Calculated properties

| compound | symmetry | method | result |
|---|---|---|---|
| Ni4LuP2 | P42/mnm, No. 136 | r²SCAN | unscreened Drude ħω_p 2.89 eV; minimum unscreened ħω_p over polarizations 2.66 eV; −ε1/ε2 at 633 nm 0.27; opaque-surface solar absorptance α_sol 42 %; T_lum (film thickness 10 nm) 36 %; mean imaginary dielectric constant ε₂ due to interband transitions at wavelengths of 800 to 2500 nm 42 |
| Ga2RhTi | Cmcm, No. 63 | r²SCAN | unscreened Drude ħω_p 3.88 eV; minimum unscreened ħω_p over polarizations 2.86 eV; lowest volume plasmon energy Ep 16.67 eV; opaque-surface solar absorptance α_sol 44 %; T_lum (film thickness 10 nm) 26 %; width of the photon-energy range with hyperbolic dispersion 0.00 eV |
| In3PdSc3Ge2 | P-62m, No. 189 | r²SCAN | unscreened Drude ħω_p 3.04 eV; minimum unscreened ħω_p over polarizations 2.49 eV; lowest volume plasmon energy Ep 13.88 eV; opaque-surface solar absorptance α_sol 47 %; T_lum (film thickness 10 nm) 20 %; width of the photon-energy range with hyperbolic dispersion 0.00 eV |
| Cu2Pd9Sc | P4/mmm, No. 123 | r²SCAN | unscreened Drude ħω_p 4.43 eV; minimum unscreened ħω_p over polarizations 4.06 eV; lowest volume plasmon energy Ep 8.33 eV; −ε1/ε2 at 633 nm 0.50; opaque-surface solar absorptance α_sol 33 %; T_lum (film thickness 10 nm) 24 % |
| Ga2AgY6 | Immm, No. 71 | r²SCAN | unscreened Drude ħω_p 1.31 eV; minimum unscreened ħω_p over polarizations 1.04 eV; lowest volume plasmon energy Ep 12.52 eV; −ε1/ε2 at 633 nm 0.06; opaque-surface solar absorptance α_sol 45 %; T_lum (film thickness 10 nm) 32 % |
| AlBe4Fe | F-43m, No. 216 | r²SCAN | unscreened Drude ħω_p 2.49 eV; lowest volume plasmon energy Ep 20.21 eV; opaque-surface solar absorptance α_sol 51 %; T_lum (film thickness 10 nm) 19 %; mean imaginary dielectric constant ε₂ due to interband transitions at wavelengths of 800 to 2500 nm 21 |
| La8AsSe4S3 | R-3m, No. 166 | r2SCAN+rVV10 | unscreened Drude ħω_p 3.48 eV; minimum unscreened ħω_p over polarizations 2.91 eV; lowest volume plasmon energy Ep 2.03 eV; above-plasmon transparency window width 0.00 eV; −ε1/ε2 at 633 nm 0.38; opaque-surface solar absorptance α_sol 47 % |
| Zn2AuPd2Sc | P-3m1, No. 164 | r²SCAN | unscreened Drude ħω_p 6.28 eV; minimum unscreened ħω_p over polarizations 5.98 eV; lowest volume plasmon energy Ep 11.44 eV; −ε1/ε2 at 633 nm 0.57; opaque-surface solar absorptance α_sol 34 %; T_lum (film thickness 10 nm) 39 % |